Calculated properties

Sn3PtSe8 (space group P-3m1), +1.6% biaxial strain in the (0001) plane, other dimensions held; rev-vdW-DF2; energy relative to the unstrained cell 5.454 meV/atom; mean in-plane stress, positive in tension 2.187 GPa
ferroelectric LiNbO3 (space group R3c), +1.6% uniaxial strain along [0001], other dimensions held; GGA-PBEsol; energy relative to the unstrained cell 1.625 meV/atom; uniaxial stress, positive in tension 3.672 GPa
InAl2As3 (space group C222), -1.6% uniaxial deformation along [010]; MACE-MPA-0+D3(BJ) (machine-learned potential); energy relative to the unstrained cell 0.816 meV/atom; uniaxial stress, positive in tension -0.658 GPa
cubic diamond (C), +1.5% equibiaxial strain in (001); GGA-PBEsol; energy relative to the unstrained cell 8.943 meV/atom; mean in-plane stress, positive in tension 16.65 GPa
ordered ZrTa0.5Nb0.5Si2 (space group P2/m), +1% equibiaxial strain in (100); PET-OMAD-S (machine-learned potential); energy relative to the unstrained cell 1.066 meV/atom; mean in-plane stress, positive in tension 0.938 GPa
LaLuO3 (space group Pnma), +3% [010] uniaxial strain, lateral dimensions fixed; SevenNet-l3i5 (machine-learned potential); energy relative to the unstrained cell 7.674 meV/atom; uniaxial stress, positive in tension 5.312 GPa
HfSnSSe3 (space group P3m1), -1% equibiaxial strain in (0001); PBE+D3(BJ); energy relative to the unstrained cell 2.179 meV/atom; mean in-plane stress, positive in tension -1.442 GPa
CaF2 (space group P42/mnm), (001) biaxial strain, ε∥ = +3.6%, ε⊥ = 0; GGA-PBE; energy relative to the unstrained cell 15.84 meV/atom; mean in-plane stress, positive in tension 4.003 GPa
Fe2CoNi (space group P4/mmm), -1.5% equibiaxial strain in (001); MEAM (force field); energy relative to the unstrained cell 1.509 meV/atom; mean in-plane stress, positive in tension -1.278 GPa
ScInAl2N4 (space group I-4), +2% biaxial strain in the (001) plane, other dimensions held; GGA-PBE; energy relative to the unstrained cell 10.48 meV/atom; mean in-plane stress, positive in tension 6.499 GPa
WMoS4, sheet, +2% uniaxial strain along a shortest lattice vector, other dimensions held; Stillinger-Weber (force field); energy relative to the unstrained cell 3.980 meV/atom; uniaxial stress, positive in tension 2.219 N/m
InTe, 2D sheet, in-plane εxx = εyy = +0.5%; MACE-MPA-0 (machine-learned potential); energy relative to the unstrained cell 0.347 meV/atom; mean in-plane stress, positive in tension 0.258 N/m
Mg2ZnO3 (space group I4/mmm), -1.6% uniaxial deformation along [100]; rigid-ion Morse (force field); energy relative to the unstrained cell 2.045 meV/atom; uniaxial stress, positive in tension -4.440 GPa
SiC (space group Pmm2), +2.4% biaxial strain in the (010) plane; SevenNet-0 (machine-learned potential); energy relative to the unstrained cell 9.551 meV/atom; mean in-plane stress, positive in tension 5.844 GPa
ordered W0.5Mo0.5 (space group Cmmm), (001) biaxial strain, ε∥ = +2%, ε⊥ = 0; GGA-PBEsol; energy relative to the unstrained cell 25.18 meV/atom; mean in-plane stress, positive in tension 12.53 GPa
Fe2CoPd (space group P4/mmm), -1.5% equibiaxial strain in (001); PET-OMat-S (machine-learned potential); energy relative to the unstrained cell 1.987 meV/atom; mean in-plane stress, positive in tension -1.578 GPa
Cd3In2SiO8 (space group Cm), +1% biaxial strain in the (100) plane; MACE-MPA-0 (machine-learned potential); energy relative to the unstrained cell 1.220 meV/atom; mean in-plane stress, positive in tension 1.415 GPa
Ba2SrTi3O9 (space group Amm2), -2.25% uniaxial strain along [100], other dimensions held; rigid-ion Morse (force field) (remark: doubtful); energy relative to the unstrained cell 4.990 meV/atom; uniaxial stress, positive in tension -5.892 GPa
ordered Sn0.25Si0.25Ge0.5 (space group P3m1), +1.2% uniaxial deformation along [1-100]; PET-MAD-S 1.6 (machine-learned potential); energy relative to the unstrained cell 0.898 meV/atom; uniaxial stress, positive in tension 0.992 GPa
ordered Hf0.5Zr0.5O2 (space group Pc), +1% [001] uniaxial strain, lateral dimensions fixed; PET-MAD-S 1.6 (machine-learned potential); energy relative to the unstrained cell 1.265 meV/atom; uniaxial stress, positive in tension 3.462 GPa
ordered Cd0.5Zn0.5O (space group Cm), -1.5% equibiaxial strain in (001); MACE-MPA-0 (machine-learned potential); energy relative to the unstrained cell 2.403 meV/atom; mean in-plane stress, positive in tension -1.783 GPa
SrAl2HfO6 (space group Imm2), +1% equibiaxial strain in (100); PET-OMat-S (machine-learned potential); energy relative to the unstrained cell 2.554 meV/atom; mean in-plane stress, positive in tension 3.719 GPa
ordered Si0.5Ge0.25Sn0.25 (space group P-4m2), (001) biaxial strain, ε∥ = +2%, ε⊥ = 0; GFN1-xTB (tight binding); energy relative to the unstrained cell 9.648 meV/atom; mean in-plane stress, positive in tension 2.929 GPa
alpha-WO3 (space group P4/nmm), -3% equibiaxial strain in (110); SevenNet-l3i5 (machine-learned potential); energy relative to the unstrained cell 47.44 meV/atom; mean in-plane stress, positive in tension -19.48 GPa
ordered W0.5Mo0.5O3 (space group Pm), +2% equibiaxial strain in (001); rev-vdW-DF2; energy relative to the unstrained cell 8.535 meV/atom; mean in-plane stress, positive in tension 5.291 GPa
ordered Mg2Ge0.5Si0.5O4 (space group P3m1), -1.5% equibiaxial strain in (0001); LDA; energy relative to the unstrained cell 3.628 meV/atom; mean in-plane stress, positive in tension -3.785 GPa
TiNbN2 (space group C2/m), -2% equibiaxial strain in (001); MACE-MPA-0 (machine-learned potential); energy relative to the unstrained cell 11.80 meV/atom; mean in-plane stress, positive in tension -9.619 GPa
cubic SrVO3 (space group Pm-3m), -0.5% biaxial strain in the (110) plane; PET-OMat-S (machine-learned potential); energy relative to the unstrained cell 0.557 meV/atom; mean in-plane stress, positive in tension -1.510 GPa
wurtzite ZnSe (space group P63mc), -1% equibiaxial strain in (0001); optB88-vdW; energy relative to the unstrained cell 1.544 meV/atom; mean in-plane stress, positive in tension -1.153 GPa
wurtzite ZnO (space group P63mc), shear strain of +5.4% between the [0001] and [11-20] directions; rigid-ion Morse (force field); energy relative to the unstrained cell 4.569 meV/atom; shear stress 2.341 GPa
Mg2CdCaSe4 (space group Cm), +2% equibiaxial strain in (001); SevenNet-l3i5 (machine-learned potential); energy relative to the unstrained cell 3.790 meV/atom; mean in-plane stress, positive in tension 1.011 GPa
GaAlN2 (space group P3m1), -2.25% uniaxial strain along [11-20]; PET-MAD-S 1.6 (machine-learned potential); energy relative to the unstrained cell 5.562 meV/atom; uniaxial stress, positive in tension -7.402 GPa